Calculated properties

P-type conduction in NaZnSiO₃(OH) (P2₁2₁2₁) was studied in HSE06 + spin-orbit coupling, where its maximum S²σ/τ at 900 K equals 29 ×10¹⁰ W/(m K² s).
CsCu₂I₃ (Cmcm) (at the r2SCAN+rVV10 geometry) was studied in G0W0 from PBE, where its theoretical smallest direct gap equals 3.64 eV.
Within DFT-r2SCAN, α-trisodium phosphate (P-42₁c) (at 300 kelvin) is found to have a median velocity of the phonons responsible for heat conduction of 2.5 km s⁻¹.
Within r2SCAN+rVV10, CuBSe₂(110) covered by NbAs(001) is found to have a dipole-induced potential shift at the interface of -0.05 eV.
Within G0W0 from HSE06, monoclinic dicopper tin trisulfide (single point on the HSE06 geometry) is found to have a theoretical smallest direct gap of 0.98 eV.
Sc2Mg2Ti (I4/mmm) was studied in DFT-r2SCAN (remark: The state that began with all its spins parallel has lost its moments, and lies 107 meV per spin above this order in r2SCAN, which is far less than parallel spins do in the model. So its spins don't follow the model, and none of these values can be relied on), where its Néel temperature equals 319 K.
Within DFT-r2SCAN, wurtzite magnesium sulfide (P6₃mc) is found to have a Kurtz–Perry effective second-harmonic generation coefficient d_KP of 0.67 pm/V, a maximum SHG coefficient d for parallel pump and harmonic polarizations of 0.80 pm/V and a nonlinear optical Miller delta δ_M of 0.032 pm/V.
CuAuAl₂O₄ (P-6m2) was studied in r2SCAN + spin-orbit coupling (remark: The undoped crystal's own electrons and holes change the coefficient by 10 μV/K or more up to 10¹⁸ per cm³ at 900 K, and the second set's often at heavier doping and lower temperature too. Those values hang on the gap, and on giving electrons and holes the same relaxation time. r2SCAN usually makes a gap too narrow. HSE06 gives these bands a gap of 2.11 eV), where its intrinsic σ/τ at 600 K equals 3.7e-05 ×10¹⁸ per Ω m s.
AgInSe₂(101) covered by ZnSnAs₂(101), fit 2 was studied in r2SCAN+rVV10, where its dipole-induced energy shift at the interface equals -0.39 eV.
Within r2SCAN + spin-orbit coupling, O3-type sodium ferrite is found to have a m_L(Fe) with spins along the c direction of 0.016 μ_B, a m_L(O) with spins along the c direction of 0.002 μ_B, an orbital moment of Fe for a-axis magnetisation of 0.016 μ_B and an orbital moment of O for a-axis magnetisation of 0.002 μ_B.
C on O's site in ZnSO4 (Pnma) (site 8d at 0.12 0.07 0.33) was studied in r2SCAN with HSE06 band edges (remark: By its imaginary polar vibration the perfect crystal would distort at 0 K, and these numbers are for the undistorted form), where its (0/2−) transition level above the valence band equals 3.89 eV and its (0/2−) transition level below the conduction band equals 2.34 eV.
NiRhS₄ (P2₁/c) was studied in r2SCAN + spin-orbit coupling, where its magnetocrystalline anisotropy coefficient equals 0.18 MJ/m³ and its magnetocrystalline anisotropy (MCA) equals 0.10 meV per magnetic atom.
Within r2SCAN+rVV10, MgPSe₃(0001) covered by CuS(0001) is found to have a shortest nearest-neighbor distance across the interface of 2.74 Å and a dipole-induced potential shift at the interface of 1.09 eV.
ScPtAlSi (C2/m) was studied in DFT-r2SCAN, where its principal EFG component V_zz at the Pt site equals 13.1 ×10²¹ V/m² and its EFG asymmetry (Pt) equals 0.06.
BaFeAsO (P4/nmm) was studied in r2SCAN + spin-orbit coupling, where its m_L(O) with spins along the c direction equals 0.019 μ_B.
Within HSE06+D3, spinel LiTi₂O₄ (Fd-3m) is found to have a magnetic moment of 0.00 Bohr magnetons per atom.
Within r2SCAN + spin-orbit coupling, Mg₂FeGa₃ (Cmcm) is found to have an orbital moment of Fe for a-axis magnetisation of 0.065 μ_B and a m_L(Fe) with spins along the c direction of 0.064 μ_B.
Within HSE06 + spin-orbit coupling, Cu2ZnSnS4 (P-42c) is found to have a thermopower of the undoped material at 600 K assuming DOS-proportional scattering of -1067 μV K⁻¹.
Within r2SCAN + spin-orbit coupling, electron transport in ordered Bi₂Te₂.₅S₀.₅ (Cm) (remark: The undoped crystal's own electrons and holes change the coefficient by 10 μV/K or more up to 10¹⁹ per cm³ at 300 K, up to 10¹⁹ at 600 K and up to 10²⁰ at 900 K, and the second set's often at heavier doping and lower temperature too. Those values hang on the gap, and on giving electrons and holes the same relaxation time. r2SCAN usually makes a gap too narrow. HSE06 gives these bands a gap of 0.04 eV) is found to have an absolute Seebeck coefficient S(T = 900 K) at doping level N = 1e+18 cm⁻³ of -2 μV K⁻¹ and an absolute Seebeck coefficient S(T = 900 K) at doping level N = 1e+19 cm⁻³ of -16 μV K⁻¹.
Within r2SCAN + spin-orbit coupling, electron transport in Ba₂TiSe₄ (P2₁/m) is found to have a maximum S²σ/τ at 900 K of 15 ×10¹⁰ W/(m K² s).
Within DFT-r2SCAN, the 197Au Mössbauer spectrum of AuIrS2 (C2/c) is found to have a quadrupole splitting ΔE_Q of Au of -4.07 mm/s, a principal EFG component V_zz at the Au site of -38.1 ×10²¹ V/m² and an EFG asymmetry (Au) of 0.20.
manganese thiogallate (MnGa₂S₄) (I-42m) was studied in r2SCAN + spin-orbit coupling, where its m_orb(Mn) for M ∥ [110] equals 0.006 μ_B and its m_orb(Mn) for M ∥ [1 −1 0] equals 0.006 μ_B.
La₂Ni₃IrSi₄ (P-4m2) was studied in DFT-r2SCAN, where its principal EFG component V_zz at the Ir site equals -9.19 ×10²¹ V/m² and its EFG asymmetry (Ir) equals 0.00.
Electron transport in β-sodium disulfide was studied in r2SCAN + spin-orbit coupling, where its absolute Seebeck coefficient S(T = 900 K) at doping level N = 1e+21 cm⁻³ equals -77 μV K⁻¹.